Ga2SeS (P-6m2), P-6m2 order with 0% unlike pairs
functional: PET-OMAD-S+D3(BJ) (machine-learned potential)
formation energy: -0.62 eV per atom

indium dichloride (Pnna, No. 52)
functional: PBEsol
density: 3.360 g/cm³
mean distance to the nearest neighbour: 2.511 Å
lattice constant a: 7.561 Å
lattice constant b: 9.862 Å
lattice constant c: 9.846 Å
mean distance from the In site to its first shell of neighbours: 2.961 Å
observed: InCl2 (phase not stated): density = 3.655 g/cm³ (298 K)

NaKHgTe2 (P-4m2)
functional: PBE0
calculated smallest direct gap: 1.160 eV

Ga2B3N3P2 (Cm), at 5 GPa
functional: r2SCAN
volume: 10.1 Å³ per atom

Pb3ZrSn2O9 (lead zirconium tin oxide) (Pmm2, No. 25)
functional: SevenNet-l3i5 (machine-learned potential)
volume: 14.6 Å³ per atom

MoSeTe (P-3m1, No. 164)
functional: PET-OMAD-S+D3(BJ) (machine-learned potential)
remark: without LO-TO splitting
highest zone-center phonon: 325 cm⁻¹

Ag2FCl (R-3m)
functional: PBE
volume: 18.5 Å³ per atom

Ag2NiSn intermetallic (Fm-3m, No. 225)
functional: PET-OMat-S (machine-learned potential)
volume: 17.3 Å³ per atom

In4Ga4Se6TeS (Amm2)
functional: PBE
density of states within about 0.4 eV of the Fermi level: 0.054 states/eV per atom

Sn3Si (tin silicide) (P3m1, No. 156)
functional: RPBE
density of states within about 0.2 eV of the Fermi level: 0.080 states/eV per atom

AuGaSbCl (R3m, No. 160), 1.5 GPa
functional: r2SCAN
density of states within about 0.2 eV of the Fermi level: 0.417 states/eV per atom
mean Fermi velocity: 6.427 10⁵ m/s

Mg2Cd3Zn3O8 (magnesium cadmium zinc oxide) (P3m1, No. 156), -2.4% uniaxial strain parallel to [0001]
functional: PBEsol
mean transverse strain: 0.977 %

WMoO6 (tungsten molybdenum oxide), 2D sheet, under an in-plane biaxial strain of +1.5%
functional: SevenNet-l3i5 (machine-learned potential)
energy relative to the unstrained cell: 6.946 meV/atom
mean in-plane stress, positive in tension: 3.989 N/m

fluorite-type AuGa2
functional: PBEsol
lattice constant a: 6.100 Å
density: 9.843 g/cm³
mean distance to the nearest neighbour: 2.641 Å
observed: a = 6.07 Å (fluorite type (C1))

scandium orthoaluminate (R3c, No. 161)
functional: LDA
hole mass (harmonic mean over directions): 1.092 m_e

PbGe5 (lead germanide) (P21, No. 4), biaxially strained by +2% in the (001) plane
functional: PBEsol
volume: 23.1 Å³ per atom

CsRbPb2I6 (cesium rubidium lead iodide) (P4/mmm, No. 123), 1.5 GPa
functional: HSE06
calculated smallest direct gap: 1.593 eV

HfTi3Si8 (hafnium titanium silicide) (C222, No. 21), biaxially strained by +1% in the (001) plane
functional: LDA
volume: 14.3 Å³ per atom

SnSiGe2 (Cm, No. 8), (100)-plane biaxial strain: -3%, cell clamped out of plane
functional: PBEsol
energy relative to the unstrained cell: 24.37 meV/atom
mean in-plane stress, positive in tension: -5.374 GPa

InGaAlN3 (P3m1), -0.75% biaxial strain in the (0001) plane
functional: PBE
calculated smallest direct gap: 0.726 eV

SnZnSe2 (P-6m2)
functional: LDA
calculated band gap: 0.31 eV

In2NAs (P3m1, No. 156)
functional: PBE
lattice constant a: 3.929 Å
lattice constant c: 6.663 Å
density: 5.939 g/cm³
mean distance to the nearest neighbour: 2.322 Å

Ga2AlPAs2 (I-4m2)
functional: PBE
bulk modulus: 68 GPa

SnSi4C5 (I-4m2, No. 119), biaxially strained by +0.75% in the (100) plane
functional: PBE
lattice constant c: 22.86 Å
density: 4.139 g/cm³
mean distance to the nearest neighbour: 1.939 Å
shortest distance from Sn to its first shell of neighbours: 2.143 Å
longest distance from Sn to its first shell of neighbours: 2.146 Å
strain normal to the (100) plane: -0.229 %

Sn2SiC (Pmm2, No. 25)
functional: PBE
volume: 21.3 Å³ per atom

MgCd4ZnS6 (magnesium cadmium zinc sulfide) (P3m1, No. 156), biaxially strained by +2.4% in the (10-10) plane
functional: vdW-DF2
calculated band gap: 1.22 eV

spinel CdY2Se4, strained +0.75% in shear between [110] and [001]
functional: PBEsol
hole mass (harmonic mean over directions): 0.315 m_e
energy relative to the unstrained cell: 0.119 meV/atom
shear stress: 0.176 GPa

Ti2PtSe2Te4 (P3m1, No. 156), -3% uniaxial strain parallel to [11-20]
functional: rev-vdW-DF2
calculated band gap: 0.00 eV

Ca2OsO4 (calcium osmium oxide) (Cmce, No. 64)
functional: PBEsol
magnetic moment: 0.11 μB per atom

Ge5Si (P3m1)
functional: GFN1-xTB (tight binding)
volume: 23.9 Å³ per atom

Hf2Au intermetallic (I4/mmm, No. 139), biaxially strained by +1.5% in the (001) plane
functional: LDA
density of states within about 0.2 eV of the Fermi level: 0.410 states/eV per atom
mean Fermi velocity: 4.410 10⁵ m/s

MnCoNi2 intermetallic (Pmmm, No. 47), +0.5% uniaxial strain parallel to [001]
functional: CHGNet 0.3.0 (machine-learned potential)
energy relative to the unstrained cell: 0.150 meV/atom
uniaxial stress, positive in tension: 0.859 GPa